DFT results

Compound	Space group	Case	Theory	Remark	Result
FeMn2Ti3	P4/mmm	(001) plane strained biaxially by -1.5%	PBEsol+SOC	doubtful	density of states within about 0.2 eV of the Fermi level 0.871 states/eV per atom; largest spin moment on one atom 0.412 μB; largest orbital moment on one atom, in size 0.010 μB
CrO2Sn	P6_3/mmc	-	PBEsol	-	magnetic moment 0.73 μB per atom